Computed values

O vacancy in the near-interface region of SiO2 on polar-face 4H-SiC, 0.4 Å into the amorphous SiO2 from interface 2, the C face, (000-1), of 4H-SiC against SiO2, total charge 0, reaction: Si-C + H2 → Si-H + H-C | r²SCAN (remark: one path at one site in one model; not checked against measurements) | forward barrier 0.79 eV | reverse barrier 2.70 eV | reaction energy (final less initial state) -1.92 eV